monoclinic Cd2Al6Te11 [P21]
functional: r2SCAN+rVV10
D_calc: 4.85 g/cm³
E_hull (compound itself excluded from the hull): 26 meV/atom
crystal binding energy relative to isolated atoms: 3.29 eV/atom

hexagonal CaAs [P-62m], elements: metals
functional: DFT-r2SCAN
remark: another defect is cheaper
formation energy of the most stable exchange antisite pair: 6.37 eV

monoclinic Sr16Hf7GeO32 [P2/m], spin polarisation off
functional: PBE0
ΔEf: -3.2 eV/atom

HfMoO5 [Pnma]
functional: DFT-r2SCAN
ΔEf: -2.7 eV/atom

B20 rhodium monosilicide(201) surface [P213]
functional: DFT-r2SCAN
E_vac − EF: 4.9 eV

cubic TiRu3 [Pm-3m]
functional: DFT-r2SCAN
total magnetic moment per atom: 0.0 μ_B/atom

trigonal KTiIO6(0001) surface [P312]
functional: r2SCAN+rVV10
semilocal ionization energy: 5.64 eV
electron affinity (semilocal DFT): 3.06 eV

PbCu4Au3O12 [P2]
functional: DFT-r2SCAN
B0: 134 GPa

monoclinic SrCu2HfO4 [P2/c]
functional: DFT-HSE06
calculated smallest valence-to-conduction band separation at the same k-point: 3.97 eV
calculated electronic band gap Eg with SOC included: 3.63 eV

Ni4SnSb12 [Im-3], (310) surface, no spin
functional: DFT-r2SCAN
γ_surf: 0.5 J m⁻²

tetragonal ZrTaRu2 [P4/mmm]
functional: DFT-r2SCAN
ΔEf: -0.5 eV/atom

tetragonal MgAl2SnN4 [P-421c]
functional: DFT-HSE06
calculated smallest valence-to-conduction band separation at the same k-point: 3.06 eV

orthorhombic dicesium chromate [Pnma]
functional: DFT-r2SCAN
G-modulus: 12 GPa
elastic modulus (E): 31 GPa

trigonal Li7Pt2Bi3 [P-3m1]
functional: r2SCAN+D4
cell volume per atom: 17 Å³ per atom

orthorhombic TmNb3MoS8(001) surface [Cmcm]
functional: DFT-r2SCAN
remark: 4f levels left out
IP: 2.8 eV

triclinic Li2VF6 [P-1]
functional: r2SCAN+rVV10
ΔEf: -3.2 eV/atom